r2SCAN+rVV10 predicts that Sr4Rh (Cmce, #64) has a C44 of 6.4 GPa, a C55 of 11.1 GPa and a C66 of 7.9 GPa.
r2SCAN+rVV10 predicts that NH3BH3 (Cmc2_1, #36) has a splitting of the top two valence bands of 0.16 eV.